First-principles data

| Crystal | Case | Method | Energy of the highest occupied molecular orbital [eV] | LUMO energy (may be a diffuse state) [eV] | ΔE_solv (continuum model) [kJ mol⁻¹] | Magnitude of the dipole moment with the center of mass as origin [D] |
|---|---|---|---|---|---|---|
| [Cu(C2H3N3)(H2O)5]²⁺ in aqueous solution | octahedral, doublet, ligand bound by 1 ring N, protonated at ring N; ligand, in any protonation state: 1,2,4-triazole | ωB97M-V/SMD//B3LYP-D4 with no outer waters | -10.757 | -0.925 | -812.5 | 4.52 |
| [Cr(OH)(H2O)4]⁺ cation in water | square pyramidal, quintet | ωB97M-V/SMD//B3LYP-D4 with no outer waters | -8.147 | 0.322 | -365.4 | 9.44 |